formula & case & functional & remark & result \\
\hline
the reaction Co(iPr-amd)* → Co* + iPr-amd* on Co/Si-terminated CoSi2(110) & iPr-amd: N,N'-diisopropylacetamidinate & RPBE//rev-vdW-DF2 & - & activation energy from the adsorbed reactant 0.56 eV \\
H-transfer step from adsorbed CH3CH(CH3)OH to the W(110) surface, CH3CH(CH3)OH* → CH3CH(CH2)OH* + H* & - & rev-vdW-DF2 & this method missed its lab check & activation energy from the adsorbed reactant 0.68 eV; Ea,app (from the gas-phase reactant) -0.36 eV \\
reaction Ru(chd)* → Ru(cyclo[CH2CHCHCHCHCH])* + H* on Ru(10-11) & chd: 1,3-cyclohexadiene & optB88-vdW//rev-vdW-DF2 & the same calculation in rev-vdW-DF2 missed its lab check; the barrier may be too low, as DFT didn't follow the whole path & activation energy from the adsorbed reactant 0.62 eV \\
the reaction HfNBr2* → HfNBr* + Br* on Hf/N-terminated HfN(100) & - & rev-vdW-DF2 & this method missed its lab check; the program warned about an electronic state & activation energy from the adsorbed reactant 0.88 eV \\
SiH3F* → SiH3* + F* on the Si-terminated tetragonal MoSi2(112) surface & - & rev-vdW-DF2 & this method missed its lab check & activation energy from the adsorbed reactant 0.67 eV; Ea,app (from the gas-phase reactant) 0.38 eV \\
the reaction RuCl2(CO)3* → RuCl2(CO)2* + CO* on Al-terminated RuAl(100) & - & r²SCAN+rVV10//rev-vdW-DF2 & the same calculation in rev-vdW-DF2 missed its lab check; it probably has a faster way to split & activation energy from the adsorbed reactant 0.67 eV; Ea,app (from the gas-phase reactant) -3.91 eV \\
CHCHC* → CCHC* + H* on Rh(111) precovered with 4.0 I/nm² & simulation cell of 1.01 nm² in the surface plane & rev-vdW-DF2 & this method missed its lab check on clean surfaces' barriers & activation energy from the adsorbed reactant 0.82 eV; reverse barrier referenced to the products adsorbed separately 0.48 eV; ΔΔE_TS (covered − clean, each vs. gas phase) 0.66 eV \\
splitting off of C from adsorbed CHCHCHC, leaving adsorbed CHCHCH, on Si-terminated tetragonal WSi2(112) & - & rev-vdW-DF2 & this method missed its lab check; the surface itself rearranges; the barrier may be too low, as DFT didn't follow the whole path; a much lower path may exist & activation energy from the adsorbed reactant 1.69 eV \\
the reaction HCN* → CH* + N* on Si-terminated PtSi(011) (axes b < a < c) & - & RPBE//rev-vdW-DF2 & the surface itself rearranges; a much lower path may exist & activation energy from the adsorbed reactant 2.25 eV; Ea,app (from the gas-phase reactant) 1.49 eV \\
the reaction CCCHCHCHCO* → CCHCHCHCC* + O* on Cu(111) & - & RPBE//rev-vdW-DF2 & - & activation energy from the adsorbed reactant 1.91 eV \\
reaction Al(hfac)Cl2* → Al(hfac)Cl* + Cl* on Al-terminated θ-CuAl2(001) & hfac: hexafluoroacetylacetonate & optB88-vdW//rev-vdW-DF2 & the same calculation in rev-vdW-DF2 missed its lab check & activation energy from the adsorbed reactant 0.42 eV; Ea,app (from the gas-phase reactant) -2.45 eV \\
reaction Ti(N(CH3)2)(Cp)* → Ti(N(CH3)2)* + (Cp)* on Si-terminated C49-TiSi2(021) (axes a < c < b) & - & rev-vdW-DF2 & this method missed its lab check & activation energy from the adsorbed reactant 1.49 eV \\
elementary step CHNC* + * → CH* + CN* on Mo(111) & - & rev-vdW-DF2 & this method missed its lab check & activation energy from the adsorbed reactant 0.66 eV \\
the reaction Hdmap* → dmap* + H* on Ni/Si-terminated NiSi(010) (axes b < a < c) & Hdmap: 1-dimethylamino-2-propanol, dmap: 1-dimethylamino-2-propoxide & RPBE//rev-vdW-DF2 & - & activation energy from the adsorbed reactant 0.28 eV; Ea,app (from the gas-phase reactant) 0.38 eV \\
*MoO(NH2)Cl → *MoO(HCl)(NH) on β-Mo2N(001) (Mo/N termination) & - & r²SCAN+rVV10//rev-vdW-DF2 & the same calculation in rev-vdW-DF2 missed its lab check & activation energy from the adsorbed reactant 3.23 eV \\
cyclo[C(CH3)(NCH3)N(CH3)SiH]* → cyclo[C(CH3)(NCH3)N(CH3)Si]* + H* on Ir(111) & - & rev-vdW-DF2 & this method missed its lab check; a bond is so stretched that an adsorbate may be little more than its pieces & activation energy from the adsorbed reactant 0.45 eV \\
the reaction CH3CHCH2* → CH3CHCH* + H* on Ru/Si-terminated CsCl-type RuSi(110) & - & optB88-vdW//rev-vdW-DF2 & the same calculation in rev-vdW-DF2 missed its lab check & activation energy from the adsorbed reactant 0.92 eV; Ea,app (from the gas-phase reactant) 0.03 eV \\
the reaction Ti(N(CH3)2)(NH2)* → Ti(N(CH3)2)* + NH2* on N/Ti-terminated TiN(100) & - & RPBE//rev-vdW-DF2 & the saddle has no imaginary mode on a rigid slab & activation energy from the adsorbed reactant 2.08 eV \\